Calculated properties

Compound  Symmetry  Case  Functional  Theoretical direct gap Eg,dir [eV]
BaLiP  P6̄2m  +1.6% biaxial strain in the (0001) plane  PBEsol  0.680
ordered ZnS₀.₅Te₀.₅  P3m1  -  PBEsol  0.211